reaction Ir(MeCp)(cod)* + O* → Ir(cod)* + cyclo[C(CH3)(O)CHCHCHCH]* on Ir(111) precovered with 5.0 O per nm², 1.61 nm² cell, cod: 1,5-cyclooctadiene / r2SCAN+rVV10//rev-vdW-DF2 (remark: the same calculation in rev-vdW-DF2 missed its lab check on clean surfaces' barriers; the barrier may be too high, as the path starts above the reactants' lowest state; the path may rise further; only an estimate, as no saddle converged) / E$_{act}$ vs. separately adsorbed reactants: 2.34 eV
the reaction Mo(acac)2* + O* → Mo(acac)* + CH3C(O)2CHC(CH3)O* on Mo(111), acac: acetylacetonate / optB88-vdW//rev-vdW-DF2 (remark: the same calculation in rev-vdW-DF2 missed its lab check) / E$_{act}$ vs. separately adsorbed reactants: 1.40 eV
the reaction cyclo[C(CH2)CHCHCHCH]* + O* → cyclo[C(CH)CHCHCHCH]* + OH* on Rh(100) / optB88-vdW//rev-vdW-DF2 (remark: the same calculation in rev-vdW-DF2 missed its lab check) / E$_{act}$ vs. separately adsorbed reactants: 1.52 eV